RhPt₅ (Cmmm, orthorhombic)
functional: PET-OMat-S (machine-learned potential)
remark: without LO-TO splitting
top zone-centre optical mode: 189 cm^-1

Li₂ThBi₂ (P-3m1, trigonal)
functional: HSE06
conduction-band effective mass: 0.34 mₑ

Sc₂MnAgC (P4/mmm, tetragonal)
functional: r2SCAN
remark: not the ground state; doubtful
second-order elastic constant C44: 61.67 GPa
orbital moment of the most magnetic element: 0.011 μ_B
ν (Hill average): 0.230
speed of sound (longitudinal, polycrystalline): 6.166 km/s
polycrystalline transverse sound velocity: 3.653 km/s
θD^el: 473.8 K

ferric iodide (R-3, rhombohedral)
functional: PBEsol+SOC
magnetic moment per atom: 1.12 μB per atom